Calculated properties

With DD-PBE0 on HSE06 geometries, we obtain for a vacancy–C defect pair (V<sub>N</sub>–C<sub>N</sub>) in beta-Si<sub>3</sub>N<sub>4</sub> (charge +1, spin 1/2, on the N site with 3 Si at a mean 1.74 Å and the N site with 3 Si at a mean 1.74 Å, about C1 symmetry, nucleus: Si with 4 N at 1.72 to 1.75 Å, 4.47 Å from the atom with the most spin) (remark: this charge is never the stable one; the isotropic part lacks core polarization) a ²⁹Si isotropic hyperfine coupling constant of -6.90 MHz and an axial spin-dipolar term b of the ²⁹Si A-tensor (A∥ = a<sub>iso</sub> + 2b) of -0.78 MHz.
Calculations on gaseous IrI(CO)2⁺ (doublet, cation of: dicarbonyliodoiridium) with ωB97X-D3(BJ) yield a stockholder (Hirshfeld) charge on Ir of 0.33 e, a stockholder (Hirshfeld) charge on I of 0.25 e, a lowest Hirshfeld charge on any carbonyl ligand of 0.20 e, a most positive Hirshfeld fragment charge of any coordinated CO of 0.22 e, a Hirshfeld atomic spin population of iridium of 0.54 and a Hirshfeld atomic spin population of iodine of 0.42.